Simulation summary

PET-OMAD-S+D3(BJ) (machine-learned potential) run on Al2In3As2P3 [Imm2, no. 44] finished: direction-averaged lattice contribution to the thermal conductivity at room temperature = 13.06 W m-1 K-1, isotopically pure lattice thermal conductivity κ_pure at room temperature, averaged over x, y and z = 13.08 W m-1 K-1
r²SCAN run on TaTi3CN3 [P4/mmm, no. 123] finished: density of states within about 0.2 eV of the Fermi energy = 0.380 states/eV per atom
HSE06 run on Ti2Si [P-62m, no. 189] finished: density of states within about 0.2 eV of the Fermi energy = 0.387 states/eV per atom
r2SCAN+SOC run on Au6Nb2Ta [R-3m, no. 166] finished: mean atomic volume = 17 Å3/atom
r2SCAN+D3(BJ)-ATM run on IrCsTe2 [R-3m, no. 166] finished: calculated band gap Eg = 1.1 eV
r²SCAN run on Na2ZnGeSeS3 [Cm], on the lattice of Na2ZnSnSeS3 (remark: without LO-TO splitting) finished: top zone-centre optical mode = 353 cm^-1
HSE06 run on L12 Mn3Ge [Pm-3m], +2.4% uniaxial strain along [001], other dimensions held (remark: doubtful) finished: energy relative to the unstrained structure = 3.565 meV/atom, applied uniaxial stress (σ > 0 for tension) = 2.426 GPa
r²SCAN run on Nb3ZrC3 [R3m, no. 160] finished: ΔEf = -0.7 eV per atom
HSE06 run on CuO (cupric oxide) [Pca21, no. 29], on the lattice of SnO finished: maximum spin magnetic moment on a single atom = 0.665 Bohr magnetons; vs lab value: unstrained CuO (C2/c): ordered moment = 0.65 μB (for Cu)
HSE06 run on Ga2Pb3O6 [I4/mmm, no. 139] finished: calculated minimum vertical band gap = 2.545 eV
MACE-MPA-0 (machine-learned potential) run on Au2AgZn [P4/mmm] finished: C44 = 43.07 GPa, ν (Hill average) = 0.412, aggregate compressional wave velocity VP = 3.080 km/s, aggregate shear-wave velocity VS = 1.193 km/s, θD from elastic constants = 156.2 K
r²SCAN run on Cd2Li2Rb2SeS3 [C2, no. 5] finished: average distance d_avg from S to the 4 nearest atoms = 2.546 Å, average distance d_avg from Se to the 4 nearest atoms = 2.654 Å
AM05 run on NiCu5Pt2 [I4/mmm, no. 139], -2% biaxial strain in the (100) plane (remark: doubtful: the average over energy may be far from the value at the Fermi level itself, and can even change the other way) finished: density of states within about 0.2 eV of the Fermi energy = 0.766 states/eV per atom
HSE06 run on Ti4VIr3 [I4/mmm] finished: density of states within about 0.2 eV of the Fermi energy = 0.194 states/eV per atom
PBEsol run on CrMgPb2O6 [I4/m, no. 87] finished: density of states within about 0.2 eV of the Fermi energy = 0.129 states/eV per atom
HSE06 run on MgCdAl4O8 [F-43m] finished: calculated minimum vertical band gap = 5.406 eV